Simulation summary

Calculations on Cs3K3CaBr8 (R-3m) with r²SCAN+rVV10 yield a heat of formation of -2.06 eV per atom.

With r²SCAN, we obtain for Pt$_{2}$ScTa (Amm2) a mean net atomic charge of Sc from Bader analysis of 1.63 e, a mean net atomic charge of Ta from Bader analysis of 1.38 e and a mean net atomic charge of Pt from Bader analysis of -1.50 e.

With r²SCAN, we obtain for NpNi (Fd-3m) an E_above_hull of 0.0 meV per atom, a cohesive energy (E$_{coh}$) of 4.78 eV per atom, a D$_{calc}$ of 16.41 g/cm^3 and an E$_{form}$ (SOC) of -0.255 eV per atom.

Calculations on Au$_{3}$Bi (R$\bar{3}$m) with r²SCAN yield a heat of formation of 0.05 eV per atom.

With HSE, we obtain for KP$_{2}$Se$_{6}$Y (P2$_{1}$2$_{1}$2$_{1}$) a computed min. direct gap of 2.85 eV and a computed electronic band gap E$_{g}$ with SOC included of 2.77 eV.

With r²SCAN, we obtain for O$_{13}$P$_{4}$Pb$_{3}$ (P$\bar{1}$) an E_above_hull of 0.0 meV per atom, a cohesive energy (E$_{coh}$) of 5.11 eV per atom, a D$_{calc}$ of 5.70 g/cm^3 and an E$_{form}$ (SOC) of -2.107 eV per atom.

With r²SCAN, we obtain for S$_{4}$SnZn$_{2}$ (I$\bar{4}$2m) an elastic tensor component C$_{11}$ of 58.1 GPa, an elastic tensor component C$_{12}$ of 29.4 GPa, an elastic tensor component C$_{13}$ of 34.4 GPa, an elastic tensor component C$_{33}$ of 68.8 GPa, an elastic tensor component C$_{44}$ of 36.1 GPa and an elastic tensor component C$_{66}$ of 34.4 GPa.

Calculations on C$_{11}$H$_{7}$N$_{5}$ (Cc) with r²SCAN+rVV10 yield a mean Bader basin volume V$_{Bader}$ of C of 9.5 Å^3, a mean Bader basin volume V$_{Bader}$ of H of 6.5 Å^3 and a mean Bader basin volume V$_{Bader}$ of N of 15.4 Å^3.